Calculated properties

formula & symmetry & system & theory & remark & result \\
\hline
Ga2Al2N3As & P3m1 & biaxial ε_∥ = +2%, (0001) plane & PET-MAD-S 1.6 (machine-learned potential) & - & strain energy 8.281 meV atom⁻¹; direction-averaged in-plane stress σ_ip (positive for tension) 4.943 GPa \\
gallium nitride (GaN) & R3m & under biaxial strain of +1.6% in the (0001) plane, other dimensions fixed & GFN1-xTB (tight binding) & - & strain energy 4.756 meV atom⁻¹; direction-averaged in-plane stress σ_ip (positive for tension) 3.538 GPa \\
iron silicide (Fe2Si) & P-3m1 & shear strain of +2.25% between the [0001] and [11-20] directions & CHGNet 0.3.0 (machine-learned potential) & - & strain energy 0.431 meV atom⁻¹; tangential stress 0.551 GPa \\
VNi & P21/m & +1.6% uniaxial strain along [010], other dimensions held & SevenNet-l3i5 (machine-learned potential) & - & strain energy 2.599 meV atom⁻¹; uniaxial stress (+ tensile, − compressive) 4.342 GPa \\
Al2AsSb & R3m & +1% uniaxial strain along [0001] & MACE-MPA-0 (machine-learned potential) & - & strain energy 0.755 meV atom⁻¹; uniaxial stress (+ tensile, − compressive) 0.915 GPa \\
chalcopyrite MgSiAs2 & I-42d & -3% biaxial strain in the (110) plane & PBEsol & - & strain energy 11.76 meV atom⁻¹; direction-averaged in-plane stress σ_ip (positive for tension) -2.545 GPa \\
Sr6Bi3IBr2 & C2/m & under biaxial strain of +4.5% in the (001) plane, other dimensions fixed & optB88-vdW & - & strain energy 28.69 meV atom⁻¹; direction-averaged in-plane stress σ_ip (positive for tension) 2.351 GPa \\
Cu2HgGeS2Te2 & C2 & biaxial ε_∥ = -1%, (010) plane & r2SCAN & - & strain energy 1.099 meV atom⁻¹; direction-averaged in-plane stress σ_ip (positive for tension) -0.728 GPa \\
nickel germanide (NiGe) & P4/nmm & biaxial ε_∥ = -3%, (110) plane & PET-MAD-S 1.6 (machine-learned potential) & - & strain energy 25.98 meV atom⁻¹; direction-averaged in-plane stress σ_ip (positive for tension) -11.54 GPa \\
LaNiO2 & P4/mmm & -2.4% biaxial strain in the (001) plane & HSEsol & doubtful & strain energy 18.87 meV atom⁻¹; direction-averaged in-plane stress σ_ip (positive for tension) -10.95 GPa \\
magnesium vanadium oxide (Mg3VO4) & P2/c & biaxial ε_∥ = -1.2%, (100) plane & PET-OMat-S (machine-learned potential) & - & strain energy 3.166 meV atom⁻¹; direction-averaged in-plane stress σ_ip (positive for tension) -4.244 GPa \\
Ti3Pd5 intermetallic & P4/mmm & biaxial ε_∥ = -1.6%, (110) plane & MEAM (force field) & - & strain energy 8.253 meV atom⁻¹; direction-averaged in-plane stress σ_ip (positive for tension) -5.630 GPa \\
AuPS2 & Cm & +2.4% uniaxial strain along [001] & rVV10 & - & strain energy 1.890 meV atom⁻¹; uniaxial stress (+ tensile, − compressive) 1.126 GPa \\
yttrium scandium indium nitride (YScIn2N4) & Pmm2 & -3% strain along the [001] axis, no transverse cell relaxation & MS1 & - & strain energy 14.25 meV atom⁻¹; uniaxial stress (+ tensile, − compressive) -11.10 GPa \\
AlB2N3 & P3m1 & uniaxial [11-20] strain of +1% & optPBE-vdW & - & strain energy 1.010 meV atom⁻¹; uniaxial stress (+ tensile, − compressive) 4.458 GPa \\
MgGeP2O8 & C2/m & uniaxial [001] strain of -2% & SevenNet-0+D3(BJ) (machine-learned potential) & - & strain energy 1.537 meV atom⁻¹; uniaxial stress (+ tensile, − compressive) -2.370 GPa \\